At the LAK on r2SCAN geometries level, an H atom (neighbours In at 1.89 Å (which has 5 O), In at 1.90 Å (5 O); nearest O at 2.68 and 2.73 Å) at interstitial H (charge -1; as H on metal; nearest metals In at 1.9 Å, In at 1.9 Å, Ga at 2.8 Å, Ga at 2.8 Å and Zn at 3.2 Å) in amorphous form of InGaZnO4 (remark: such values missed their lab check, which had only other elements; a learned potential made the glass; usually not the lowest form at this charge; includes a lasting rearrangement of the glass) shows a ²H quadrupole coupling constant C_Q of 0.071 MHz and an EFG tensor asymmetry of 0.15. According to PBEsol ΔSCF on r2SCAN+rVV10 geometries, an Al atom (bonded to 3 C, and to Si and Co of the surface) of intact adsorbed AlEt3 on Si-terminated bare CoSi2(111) surface (outermost trilayer Si-Co-Si) (0.91 nm⁻² coverage) (remark: its lab check passed, but had no case like this; its calibration, in a metal, may not carry over; at best metastable, as a reacted form is lower) has an Al 2p3/2 core-level binding energy (CLBE, Fermi-level reference, aligned to one measured peak) of 72.51 eV. At the r2SCAN-D4//ωB97X-D3(BJ) level, the gas-phase dissociative electron attachment e⁻ + Ti(SMe)4 → Ti(SMe)3 + SMe⁻ (remark: not checked against measurements) shows an Eth (thermochemical, 0 K) of 1.45 eV. At the optB88-vdW//r2SCAN+rVV10 level, bis(ethylcyclopentadienyl)ruthenium adsorbed on a full inhibitor layer of (dimethylamino)trimethylsilane (bound by SiMe3(NMe2) + H* → SiC3H9* + C2H7N; 3.4 per nm²), less one molecule per cell, on Si(100)(2×1) saturated with one OH/H pair per dimer (all OH on one side of the row) (supercell area of 1.18 nm²) (remark: not checked against measurements) shows a non-dissociative adsorption energy (negative if bound) of -1.26 eV.